PBEsol on HSE06 geometries predicts that the Cl_O-Ta_Zr complex in monoclinic ZrO2 (space group P21/c, #14) (charge 0, spin 1, on the O site with 3 Zr at a mean 2.09 Å, about C1 symmetry, nucleus: Zr with 6 O at 2.03 to 2.26 Å and 1 Cl at 2.61 Å, 3.63 Å from the atom with the most spin) (remark: hardly checked against measurements for such a metal; the isotropic part lacks core polarization) has an axial ⁹¹Zr hyperfine coupling b (A∥ = a + 2b) of -0.51 MHz.